According to r2SCAN+rVV10, Hf3SnS8 (P-3m1) has a shear modulus of 24 GPa and a Young's modulus of 58 GPa.